Computed values

We ran r²SCAN on Mg2NiPt (Cmmm) and found that its calculated band gap is 0.00 eV.
When Pt7AlSn2 (I4/mmm, No. 139) is calculated with r²SCAN, the states at the Fermi level per eV per atom of its element (Pt 5d) is 0.46, the states at the Fermi level per eV per atom of its element (Al 3p) is 0.21, the states at the Fermi level per eV per atom of its element (Sn 5s) is 0.065 and the states at the Fermi level per eV per atom of its element (Sn 5p) is 0.34.
We ran r2SCAN + spin-orbit coupling on ZrVO4F (C2/m, No. 12) and found that its valence spin splitting is 0.00 meV, its valence spin splitting coefficient α is 0.00 eV Å, its conduction spin splitting is 0.00 meV and its conduction spin splitting coefficient α is 0.00 eV Å.
When Er2MnC4 (P-1) is calculated with r²SCAN, the states at the Fermi level is 0.25 per eV per atom.
When C14H10ClP (P21, No. 4) is calculated with r2SCAN+rVV10, the electron mass (at 3° from a) is 1.7 m_e, the electron mass (along b) is 3.6 m_e and the electron mass (at 3° from the normal to the ab plane) is 6.0 m_e.
When NaPuMoO4(SO4) (I-4, No. 82) is calculated with r2SCAN+U, the other spins edge below the valence band top is 2.35 eV and the other spins edge above the conduction band bottom is 0.56 eV.
When Ag6SnBi (P-6m2, No. 187) is calculated with r²SCAN, the field gradient Vzz (Bi) is -12.4 ×10²¹ V/m², the field gradient's asymmetry (Bi) is 0.00, the quadrupole coupling size (Bi) is 127 MHz and the highest NQR line (Bi) is 21.1 MHz.
We ran r²SCAN on SmRhO3 (Pnma) and found that its formation energy is -2.40 eV per atom.
When Hf3IrSi3 (C2/m, No. 12) is calculated with r²SCAN, the states at Fermi level with spin-orbit coupling is 0.40 per eV per atom and the cohesive energy with spin-orbit coupling is 6.43 eV/atom.
We ran r2SCAN+U+rVV10 on K2MnInBr6 (P-1, No. 2) and found that its formation energy is -1.42 eV per atom.
We ran r²SCAN on FeNi3Al4 (P4/mmm, No. 123) and found that its unscreened plasma energy of free electrons is 4.61 eV, its lowest plasmon is 18.48 eV, its plasmonic quality −ε1/ε2 at 633 nm is 0.27, its sunlight absorbed by an opaque piece is 40 %, its daylight through a 10 nm film is 38 % and its mean interband ε2 from 800 to 2500 nm is 32.
When GdBi3O4Br4 (P4mm) is calculated with r2SCAN+rVV10, the field gradient Vzz (Gd) is 13.9 ×10²¹ V/m², the field gradient's asymmetry (Gd) is 0.00, the quadrupole coupling size (Gd) is 427 MHz and the highest NQR line (Gd) is 214 MHz.
When PdC10N2H8Cl4 (P-1, No. 2) is calculated with r2SCAN+rVV10, the hole mass (at 3° from a) is 1.6 m_e and the hole mass (at 11° from b) is 15 m_e.
When Ag2PSe5 (P1, No. 1) is calculated with r2SCAN+rVV10, the volume is 24.5 Å³ per atom.
When CuCdRhF6 (P42nm, No. 102) is calculated with r²SCAN, the mean electron effective mass is 1.90 electron masses.
We ran r2SCAN+U on Zn2MnNbO6 (P1, No. 1) and found that its elastic constant (C11) is 321 GPa, its elastic constant (C12) is 148 GPa, its elastic constant (C13) is 123 GPa, its elastic constant (C22) is 257 GPa, its elastic constant (C23) is 102 GPa and its elastic constant (C33) is 245 GPa.
When C3H3AgN2 (Pbca, No. 61) is calculated with r2SCAN+rVV10, the hole mass (along a) is 2.8 m_e and the hole mass (along b) is 3.0 m_e.
We ran r2SCAN+U on Sr2CrTiO6 (C2/m, No. 12) and found that its bulk over shear modulus is 1.69, its longitudinal sound speed is 7.94 km/s, its transverse sound speed is 4.56 km/s, its mean sound speed is 5.07 km/s, its Debye temperature is 668 K and its minimum lattice thermal conductivity is 1.9 W/(m K).
We ran r2SCAN + spin-orbit coupling on Na2ThSnSe4 (P2/m, No. 10) and found that its valence spin splitting is 0.00 meV, its valence spin splitting coefficient α is 0.00 eV Å, its conduction spin splitting is 0.00 meV and its conduction spin splitting coefficient α is 0.00 eV Å.
We ran r²SCAN on Cu3PSe3S (Cm, No. 8) and found that its electron mass (along b) is 0.29 m_e, its electron mass (at 22° from the normal to the ab plane) is 0.52 m_e and its electron mass (at 22° from a) is 0.58 m_e.
We ran r2SCAN+rVV10 on HgIn4I2Cl2 (C2/m, No. 12) and found that its field gradient Vzz (I) is -13.8 ×10²¹ V/m², its field gradient's asymmetry (I) is 0.46, its quadrupole coupling size (I) is 230 MHz, its highest NQR line (I) is 66.5 MHz, its field gradient Vzz (Cl) is 3.40 ×10²¹ V/m² and its field gradient's asymmetry (Cl) is 0.19.
We ran r2SCAN+U on RbMnP3O9 (R3, No. 146) and found that its formation energy is -2.48 eV per atom.
We ran r2SCAN+rVV10 on Sc2SnSe4 (Fd-3m, No. 227) and found that its bulk over shear modulus is 12.8, its longitudinal sound speed is 3.65 km/s, its transverse sound speed is 0.97 km/s, its mean sound speed is 1.11 km/s, its Debye temperature is 110 K and its minimum lattice thermal conductivity is 0.34 W/(m K).
We ran r²SCAN on PdPt2In4 (R-3m, No. 166) and found that its states at the Fermi level is 0.45 per eV per atom.